DFT results

* rock-salt CaO with 2 Mg for Ca in 16 formula units, one quasi-random cell, stress-free, space group Fmmm: r2SCAN+rVV10 (remark: not checked against measurements) effective coordination number of Ca 6, largest displacement of Ca from its ideal site 0.04 Å, largest displacement of O from its ideal site 0.14 Å